crystal	system	theory	remark	Bader charge on the kicked Si atom before the kick [e]	average QTAIM charge of the Si atoms directly bonded to it before the impulse [e]
(2×1)-reconstructed Si(100) surface with one H per dimer atom, to which 1.7 HCl per nm² are then added	recoil ejection of SiH2 from the surface, SiH2 with 2 Si-Si bonds to the surface given a translational kick straight out along the normal, its Si starting 1.82 Å under the highest atom, in a 1.18 nm² cell at 0 K	r2SCAN	Bader's method divides the host's own bonds unreliably	1.24	-0.01